Simulation summary

Co1 V1 (space group #221), +1% uniaxial strain along [110], other dimensions held
functional: PBEsol
average distance from each atom to its closest neighbor: 2.474 angstrom
minimum first-shell coordination distance d_min of V: 2.474 angstrom
longest V bond length in the first coordination shell: 2.490 angstrom

YbPt3B2 (space group P6/mmm)
functional: r2SCAN
remark: doubtful: two programs disagree under PBEsol
average distance from each atom to its closest neighbor: 2.404 angstrom
c: 3.276 angstrom
avg. NN distance at the Pt site (4 neighbors): 2.261 angstrom

Pd3 Ti2 V4 (space group #42), +4.5% shear strain between [010] and [001]
functional: r2SCAN
average distance from each atom to its closest neighbor: 2.551 angstrom
minimum first-shell coordination distance d_min of V: 2.462 angstrom
longest V bond length in the first coordination shell: 3.123 angstrom

A7 P, -3% biaxial strain in the (0001) plane, other dimensions held
functional: r2SCAN+D3(BJ)
average distance from each atom to its closest neighbor: 2.255 angstrom
minimum first-shell coordination distance d_min of P: 2.255 angstrom
longest P bond length in the first coordination shell: 2.255 angstrom

Zr2SnTiTe8 (space group C2/m), +3% biaxial strain in the (001) plane, other dimensions held
functional: r2SCAN+D3(BJ)
average distance from each atom to its closest neighbor: 2.865 angstrom
minimum first-shell coordination distance d_min of Ti: 2.807 angstrom
longest Ti bond length in the first coordination shell: 2.863 angstrom

ordered HgSe0.5Te0.5 (space group #156), on the lattice of Cd2SeTe
functional: r2SCAN
average distance from each atom to its closest neighbor: 2.717 angstrom
avg. NN distance at the Hg site (4 neighbors): 2.752 angstrom

ordered Au2Si0.25Ge0.75S3 (space group #1), on the lattice of Ag8SiGe3S12
functional: r2SCAN
average distance from each atom to its closest neighbor: 2.250 angstrom
d_avg (Au site to first-shell neighbours): 2.664 angstrom

Fe1 Re1 (space group #12), on the lattice of MnFe
functional: PBEsol
average distance from each atom to its closest neighbor: 2.325 angstrom
avg. NN distance at the Re site (12 neighbors): 2.431 angstrom

Ge6 Si1 Sn5 (space group #156), -3% biaxial strain in the (0001) plane, other dimensions held
functional: r2SCAN
average distance from each atom to its closest neighbor: 2.509 angstrom
minimum first-shell coordination distance d_min of Si: 2.489 angstrom
longest Si bond length in the first coordination shell: 2.581 angstrom

Ag1 Cu2 (space group #63), +4.5% shear strain between [100] and [010]
functional: r2SCAN
average distance from each atom to its closest neighbor: 2.489 angstrom
minimum first-shell coordination distance d_min of Cu: 2.446 angstrom
longest Cu bond length in the first coordination shell: 3.129 angstrom

Cd3 Fe1 Ni4 (space group #123), on the lattice of FeNi4Zn3
functional: PBEsol
average distance from each atom to its closest neighbor: 2.457 angstrom
avg. NN distance at the Cd site (12 neighbors): 2.565 angstrom

Cu1 Mg3 O4 (space group #166), on the lattice of CdMg3O4
functional: r2SCAN
average distance from each atom to its closest neighbor: 2.160 angstrom
avg. NN distance at the Cu site (6 neighbors): 2.195 angstrom

SiBiS (space group C2/m), on the lattice of GeBiS
functional: r2SCAN+rVV10
average distance from each atom to its closest neighbor: 2.353 angstrom
avg. NN distance at the Si site (2 neighbors): 2.174 angstrom

Co4 Ge4 V3 Zr1 (space group #6), on the lattice of V3WCo4Ge4
functional: r2SCAN
average distance from each atom to its closest neighbor: 2.360 angstrom
avg. NN distance at the Zr site (15 neighbors): 2.852 angstrom

Cd5 Hg1 S3 Se2 Te1 (space group #8), -2.4% biaxial strain in the (001) plane, other dimensions held
functional: HSE06
average distance from each atom to its closest neighbor: 2.559 angstrom
minimum first-shell coordination distance d_min of Hg: 2.541 angstrom
longest Hg bond length in the first coordination shell: 2.619 angstrom

Co1 Hf1 Ni4 (space group #216), on the lattice of HfPtNi4
functional: PBEsol
average distance from each atom to its closest neighbor: 2.481 angstrom
avg. NN distance at the Co site (16 neighbors): 2.794 angstrom

Ca1 Mg1 Si7 Sr1 (space group #115), on the lattice of SrCaMgGa7
functional: r2SCAN
average distance from each atom to its closest neighbor: 2.667 angstrom
d_avg (Si site to first-shell neighbours): 2.567 angstrom

Mo1 Ni1 Si7 Ti3 (space group #25), on the lattice of MoCo3NiSi7
functional: r2SCAN
average distance from each atom to its closest neighbor: 2.216 angstrom
avg. NN distance at the Ti site (8 neighbors): 2.378 angstrom

Br1 Cr1 Se1 (space group #12), on the lattice of CrTeBr
functional: r2SCAN+rVV10
average distance from each atom to its closest neighbor: 2.557 angstrom
avg. NN distance at the Se site (3 neighbors): 2.508 angstrom

TiVPt2Se8 (space group P2/m), on the lattice of ZrVPt2Se8
functional: r2SCAN+rVV10
average distance from each atom to its closest neighbor: 2.532 angstrom
avg. NN distance at the Ti site (6 neighbors): 2.574 angstrom

As1 Cu3 S4 (space group #215), -2.4% biaxial strain in the (001) plane, other dimensions held
functional: r2SCAN
average distance from each atom to its closest neighbor: 2.236 angstrom
minimum first-shell coordination distance d_min of As: 2.257 angstrom
longest As bond length in the first coordination shell: 2.257 angstrom

PtAuAg10 (space group Cm), +1.6% uniaxial strain along [010], other dimensions held
functional: r2SCAN
average distance from each atom to its closest neighbor: 2.867 angstrom
minimum first-shell coordination distance d_min of Au: 2.874 angstrom
longest Au bond length in the first coordination shell: 2.940 angstrom

C4H11NO2S (space group Pmn21), +1.12% shear strain between [100] and [001]
functional: HSE06+D3
average distance from each atom to its closest neighbor: 1.155 angstrom
minimum first-shell coordination distance d_min of H: 1.018 angstrom
longest H bond length in the first coordination shell: 1.091 angstrom

Nb3 W1 (space group #71), on the lattice of V3W
functional: r2SCAN
average distance from each atom to its closest neighbor: 2.618 angstrom
avg. NN distance at the Nb site (8 neighbors): 2.627 angstrom